Compound  Symmetry  Theory  Minimum spin-conserving direct band gap (HSE06+G0W0) [eV]  CBM spin splitting ΔE_CBM (G₀W₀/HSE06) [eV]  QP energy gap Eg from HSE06-based G0W0 [eV]  VBM spin splitting (G0W0, HSE06 starting point) [eV]
HgNi3O4  P63/mmc  G0W0 from HSE06  2.13  0.00  1.84  0.00